{"formula": "Pt3Rh", "sg": "Pm-3m", "xc": "r²SCAN", "volume [Å³/atom]": 14.9}
{"formula": "Cd2Be2S3Se", "sg": "R3m, #160", "case": "-1% uniaxial deformation along [1-100]", "xc": "r²SCAN", "lowest optical phonon at the zone centre (negative if imaginary) [cm⁻¹]": 31.42, "mean electronic relative permittivity": 5.467, "long-wavelength refractive index (mean over directions)": 2.338}